Formula  Space group  Functional  Remark  Result
Sc6SbO12  R-3  DFT-r2SCAN  -  magnetic moment per atom 0.1 μ_B/atom
PdRh2Ni7  P-1  DFT-r2SCAN  -  magnetic moment on the rhodium atom 0.76 μ_B; magnetic moment on the palladium atom 0.27 μ_B
La3O3Cl  R-3  DFT-HSE06  -  calculated VBM–CBM gap 1.0 eV
InSc4SiN2  P-6m2  DFT-r2SCAN  -  elastic constant C11 228 GPa; elastic constant C12 65.2 GPa; elastic constant C13 62.3 GPa; elastic constant C33 243 GPa; elastic constant C44 83.2 GPa
Bi2Pt7YP2  I4/mmm  DFT-r2SCAN  -  resistivity–mean free path product along the worst axis 27.2 ×10⁻¹⁶ Ω m²
Sc6GeTe2Se3  C2/m  DFT-r2SCAN  -  average Sc Bader charge 1.57 e; average Ge Bader charge -2.07 e; average Te Bader charge -1.37 e; average Se Bader charge -1.54 e
MgCu2-type Pt2Ba  -  DFT-r2SCAN  -  volume per atom 21 Å³ per atom
Mn3SrP2  C2/m  DFT-r2SCAN  metallic, and in good metals electrons carry most of the heat  B/G ratio 1.46; speed of sound (longitudinal) 4.30 km s⁻¹; shear-wave speed cs 2.57 km s⁻¹; average acoustic velocity 2.85 km s⁻¹; θD 321 K; minimum lattice contribution to the thermal conductivity 0.75 W/m-K
Zn5CuCa2  Cmcm  DFT-r2SCAN  -  ΔEf -0.2 eV/atom
Be2Li2O3  C2/c  DFT-HSE06  -  calculated VBM–CBM gap 8.5 eV
FeBi12O20  I222  r2SCAN+U  -  me* (DOS) 6.7 m_e; effective DOS Nc (T = 300 K) 4.3e+20 cm⁻³; gap to the next-higher conduction band in the same spin channel 1.80 eV; ΔE from CBM to opposite-spin CBM 1.69 eV; hole effective mass mp* 8.4 m_e; density-of-states mass md* for holes 5.4 m_e
SrFeSbO5  C2/c  r2SCAN+U  -  hole effective mass at 9° from the normal to the ab plane 1.8 m_e; hole mass 9° off the a-axis 5.5 m_e; hole effective mass along the b axis 9.3 m_e
IrBiBa2O6  P-1  DFT-r2SCAN  -  Ba 5p electron count per atom (filled states) 5.9; mean energy of the filled barium 5p states measured from the valence band edge -12.19 eV; Bi 6s electron count per atom (filled states) 1.7; mean energy of the filled bismuth 6s states measured from the valence band edge -8.83 eV; Bi 6p electron count per atom (filled states) 1.2; mean energy of the filled bismuth 6p states measured from the valence band edge -5.39 eV
CaRhIrP2  P3221  DFT-r2SCAN  -  B/G ratio 2.66; speed of sound (longitudinal) 5.36 km s⁻¹; shear-wave speed cs 2.68 km s⁻¹; average acoustic velocity 3.01 km s⁻¹; θD 344 K; minimum lattice contribution to the thermal conductivity 0.88 W/m-K
Al9Pd4Y11  Cmmm  DFT-r2SCAN  -  Y–Pd nearest-neighbor distance 2.80 angstrom; first-neighbor distance r(Al–Al) 2.85 angstrom; Pd–Al nearest-neighbor distance 2.88 angstrom; Y–Al nearest-neighbor distance 3.12 angstrom
Fe2Ni3  Fdd2  DFT-r2SCAN  -  average Bader volume of Fe 10.6 Å3; average Bader volume of Ni 11.6 Å3
CoTe2I  P-1  r2SCAN+rVV10  -  I 5p electron count per atom (filled states) 5.2; band center ε_5p − EF of occupied I states -2.80 eV
AgHgS2O8  C2/m  DFT-r2SCAN  -  mh* (⊥ bc plane) 1.3 m_e; effective hole mass along the crystallographic c axis 3.8 m_e; hole effective mass along the b axis 4.6 m_e
UAc2Rb2Se6  C2/m  r2SCAN+rVV10  -  Rb 4p electron count per atom (filled states) 6.0; mean energy of the filled rubidium 4p states measured from the valence band edge -10.97 eV; Ac 6d electron count per atom (filled states) 1.8; Ac 5f electron count per atom (filled states) 0.4; mean energy of the filled actinium 5f states measured from the valence band edge -2.55 eV; U 6d electron count per atom (filled states) 2.3
CsCl-type MoTa  -  DFT-r2SCAN  -  N(EF) 0.57 per eV per atom
Bi2Se2S  R3m  r2SCAN+rVV10  -  shear modulus μ 20.5 GPa; elastic modulus (E) 51.3 GPa; Poisson's ratio 0.25; density 7.19 g/cm^3; bulk modulus 30.6 GPa; universal anisotropy index (5G_V/GR + KV/KR − 6) 1.6
GaLi3H6  P21/c  DFT-r2SCAN  -  r2SCAN-calculated gap in the absence of spin-orbit effects 2.81 eV
ordered Hg0.5Cd0.5Se  P-4m2  r2SCAN+rVV10  -  band gap pressure coefficient 31.8 meV/GPa; calculated volume deformation potential of the band gap aV -1.71 eV; calculated hydrostatic deformation potential of the lowest direct gap (dE/d ln V) -1.71 eV; bulk modulus 53.7 GPa
Y8Ge3AsS4  R-3m  DFT-r2SCAN  -  resistivity–mean free path product along the worst axis 42.8 ×10⁻¹⁶ Ω m²